First-principles data

When Be2Cd3SSe4 (I-4m2) (on the lattice of Be2Zn3SSe4) is calculated with DFT-PBEsol, the directionally averaged hole effective mass (harmonic mean) is 0.287 m_0.
When Gd2Si2O7 (C2/m) is calculated with DFT-PBEsol (remark: doubtful), the directionally averaged hole effective mass (harmonic mean) is 1.267 m_0.